Calculated properties

formula  space group  theory  remark  result
Ru3Hf3SiP2  P-62m  GGA-PBE  -  E_form -1.06 eV/atom
LaCsTe2I  P-3m1  r2SCAN+rVV10  -  mass density 4.72 g/cm3; atomisation energy per atom 3.73 eV/atom
WEuN2H  P4/mmm  r²SCAN  -  mass density 10.39 g/cm3; energy above the convex hull of competing phases -65 meV atom⁻¹; atomisation energy per atom 5.24 eV/atom; Fermi-level density of states 0.51 per eV per atom
Bi2TeO6  P2_1/c  GGA-PBE  -  theoretical minimum direct energy gap 1.39 eV
Bi5TiTb3  P6_3/mcm  r2SCAN+rVV10  4f levels left out  theoretical E_gap 0.00 eV
CaNa2Br4  Fd-3m  GGA-PBE  -  E_form -1.73 eV/atom
Pd3Te2  Cmcm  r²SCAN  -  volume 19.8 A^3/atom
Os3Nb2Ti  P2/m  r²SCAN  -  mass density 14.31 g/cm3; energy above the convex hull of competing phases 35 meV atom⁻¹; atomisation energy per atom 7.38 eV/atom; Fermi-level density of states 0.69 per eV per atom